the L21 AlCo<sub>2</sub>Cr (110) surface (t<sub>film</sub> = 6.0 Å) was studied in WC (remark: doubtful: it includes the strain energy of another functional's geometry), where its surface formation energy equals 2.65 J m-2.

Within PBE, the anticotunnite sodium sulphide (010) surface (t<sub>film</sub> = 4.3 Å) is found to have a surface formation energy of 0.30 J m-2.

In the lab, Co (Fm-3m) shows a mean surface energy of 2.282 J/m² (high temperature, near melting point). the fcc cobalt (111) surface (t<sub>film</sub> = 10.2 Å) was studied in MEAM (force field), where its surface formation energy equals 2.09 J m-2.

Within PBEsol, the (100) surface of WMo (Cmmm) (7.8 Å film) is found to have a surface formation energy of 4.01 J m-2.

Experiment gives Al2O3 (phase not stated) a mean surface energy of 0.905 J/m² (face). Within SevenNet-0+D3(BJ) (machine-learned potential), the aluminum oxide (11-20) surface (R-3, no. 148) (t<sub>film</sub> = 7.2 Å) is found to have a surface formation energy of 1.97 J m-2.

Within PET-OMat-S (machine-learned potential), the Sn<sub>2</sub>Si<sub>3</sub>C<sub>4</sub>Ge (11-20) surface (P3m1, no. 156) (t<sub>film</sub> = 3.4 Å) is found to have a surface formation energy of 0.90 J m-2.

Within PBE, the Ni<sub>2</sub>FeBe (110) surface (P4/mmm, no. 123) (t<sub>film</sub> = 3.6 Å) is found to have a surface formation energy of 2.35 J m-2.

Within PBEsol, the IrSbTe (100) surface (Pca2<sub>1</sub>, no. 29) (t<sub>film</sub> = 6.4 Å) is found to have a surface formation energy of 1.09 J m-2.

the rhodium(III) oxide (0001) surface (R-3c, no. 167) (t<sub>film</sub> = 4.6 Å) was studied in LDA (remark: doubtful: it includes the strain energy of another functional's geometry), where its surface formation energy equals 1.68 J m-2.

Within WC, the Co<sub>2</sub>VTiSi<sub>2</sub> (010) surface (P2<sub>1</sub>/m, no. 11) (t<sub>film</sub> = 3.6 Å) (remark: doubtful: it includes the strain energy of another functional's geometry) is found to have a surface formation energy of 2.80 J m-2.

the alpha-lithium aluminum oxide (11-20) surface (R-3m, no. 166) (t<sub>film</sub> = 8.5 Å) was studied in rigid-ion Morse (force field), where its surface formation energy equals 2.63 J m-2.

Within LDA, the NiAs-type chromium antimonide (11-20) surface (t<sub>film</sub> = 8.0 Å) (remark: doubtful: it includes the strain energy of another functional's geometry) is found to have a surface formation energy of 1.31 J m-2.

Within PW91, the (11-20) surface of TiSiC2 (P3m1) (8.1 Å film) (remark: doubtful: it includes the strain energy of another functional's geometry) is found to have a surface formation energy of 1.86 J m-2.

Within MACE-MPA-0 (machine-learned potential), the (001) surface of FePdSi2 (P21) (9.3 Å film) is found to have a surface formation energy of 1.49 J m-2.

Within MACE-MPA-0 (machine-learned potential), the NiCoFe<sub>2</sub> (110) surface (P4/mmm, no. 123) (t<sub>film</sub> = 6.8 Å) is found to have a surface formation energy of 2.41 J m-2.

Within PBEsol, the (10-10) surface of Hf2CH (R-3m) (5.7 Å film) is found to have a surface formation energy of 2.98 J m-2.

Within PBEsol, the Ni<sub>5</sub>Pd (100) surface (C2/m, no. 12) (t<sub>film</sub> = 15.1 Å) is found to have a surface formation energy of 2.46 J m-2.

Within LDA (VWN), the MnV<sub>2</sub> (0001) surface (P-3m1, no. 164) (t<sub>film</sub> = 13.0 Å) (remark: doubtful: it includes the strain energy of another functional's geometry) is found to have a surface formation energy of 3.25 J m-2.

Within PBE, the Si<sub>3</sub>CGe<sub>2</sub> (100) surface (Imm2, no. 44) (t<sub>film</sub> = 7.2 Å) (remark: doubtful: it includes the strain energy of another functional's geometry) is found to have a surface formation energy of 1.07 J m-2.

the Sn<sub>3</sub>Cu<sub>2</sub>AuNi<sub>6</sub> (10-10) surface (P-3m1, no. 164) (t<sub>film</sub> = 10.9 Å) was studied in PBEsol, where its surface formation energy equals 1.56 J m-2.

the NbTaCN (11-20) surface (R3m, no. 160) (t<sub>film</sub> = 4.7 Å) was studied in MACE-MPA-0 (machine-learned potential), where its surface formation energy equals 2.51 J m-2.

The (11-20) surface of Al3PAs2 (P3m1) (7.9 Å film) was studied in PBE (remark: doubtful: it includes the strain energy of another functional's geometry), where its surface formation energy equals 0.76 J m-2.

Within PBE, the GaInN<sub>2</sub> (100) surface (Pmn2<sub>1</sub>, no. 31) (t<sub>film</sub> = 10.2 Å) is found to have a surface formation energy of 1.21 J m-2.

the NbTa<sub>2</sub>CN<sub>2</sub> (010) surface (Amm2, no. 38) (t<sub>film</sub> = 4.6 Å) was studied in PBEsol (remark: doubtful: it includes the strain energy of another functional's geometry), where its surface formation energy equals 3.61 J m-2.

The (11-20) surface of Al4P2AsSb (R3m) (10.0 Å film) was studied in r2SCAN+rVV10, where its surface formation energy equals 0.87 J m-2.

the Ni<sub>2</sub>CoFe<sub>2</sub>Mn (001) surface (P2/m, no. 10) (t<sub>film</sub> = 6.1 Å) was studied in PBE, where its surface formation energy equals 1.87 J m-2.

Within PW91, the B27 titanium monosilicide (100) surface (t<sub>film</sub> = 9.7 Å) (remark: doubtful: it includes the strain energy of another functional's geometry) is found to have a surface formation energy of 2.45 J m-2.

Within rigid-ion Morse (force field), the magnesium metasilicate (001) surface (C2/m, no. 12) (t<sub>film</sub> = 22.1 Å) is found to have a surface formation energy of 1.59 J m-2.

As measured, Fe (δ, Im-3m) has a mean surface energy of 2.22 J/m² (high temperature, printed temperature unit doubtful). the bcc iron (111) surface (t<sub>film</sub> = 6.6 Å) was studied in PBEsol (remark: doubtful: it includes the strain energy of another functional's geometry), where its surface formation energy equals 3.13 J m-2.

the AgTi<sub>2</sub> (001) surface (I4/mmm, no. 139) (t<sub>film</sub> = 6.0 Å) was studied in PET-MAD-S 1.6 (machine-learned potential), where its surface formation energy equals 3.09 J m-2.

The (110) surface of W3Mo2 (C2/m) (12.6 Å film) was studied in PBE (remark: doubtful: it includes the strain energy of another functional's geometry), where its surface formation energy equals 3.26 J m-2.

Within PBE+D3(BJ), the corundum-type gallium(III) oxide (0001) surface (t<sub>film</sub> = 6.8 Å) (remark: doubtful: it includes the strain energy of another functional's geometry) is found to have a surface formation energy of 1.42 J m-2.